Calculated properties

Task: estimate the HSE06 on r2SCAN geometries result for an O atom (bonded to 1 Ga and 2 Zn; to 1 In, 1 Ga and 1 Zn without the defect; 3.23 Å from the defect) at an O vacancy holding one H (charge -1; as H on metal; the missing O was bonded to 2 In and 2 Zn; nearest metals Zn at 1.7 Å, Zn at 1.9 Å, In at 2.7 Å, In at 2.7 Å and Ga at 3.2 Å) in a-InGaZnO4 model prepared by cooling at 270 K/ps (remark: such values missed their lab check; a learned potential made the glass; metals trap two of the electrons, and in HSE06 such forms are almost never as stable as charge +1; includes a lasting rearrangement of the glass).
Answer: C_Q(¹⁷O) 4.40 MHz